Computed values

PdTi3 (#223) by vdW-DF3-opt1 (remark: doubtful: it includes the strain energy of another functional's geometry) -> formation energy -0.37 eV/atom